* ZnGa2SnO6 [P-3m1]: r2SCAN+D3(BJ) lowest zone-centre optic mode frequency (negative when imaginary) 51.66 cm^-1, mean phonon thermal conductivity κ_ph at a temperature of 300 K 13.32 W/m·K, κ_L perpendicular to c at 300 K 18.63 W/m·K, average κ_L at 300 K (isotopically pure) 13.69 W/m·K
* monoclinic Cu2GeS3 [Cc]: MACE-MPA-0 (machine-learned potential) lowest zone-centre optic mode frequency (negative when imaginary) 61.24 cm^-1